Q: What does r2SCAN meta-GGA give for an O atom (bonded to 3 In and 1 Zn; 3.44 Å from the defect) at an O vacancy holding one H (charge -1; as H on metal; the missing O was bonded to 1 In, 2 Ga and 1 Zn; nearest metals Ga at 1.8 Å, Ga at 2.1 Å, In at 2.3 Å, Zn at 2.4 Å and In at 3.7 Å) in InGaZnO4 with an amorphous structure (remark: such values missed their lab check; a learned potential made the glass; metals trap two of the electrons, and in HSE06 such forms are almost never as stable as charge +1)?
A: The quadrupole coupling C_Q of ¹⁷O is 2.92 MHz and the field-gradient asymmetry η is 0.27.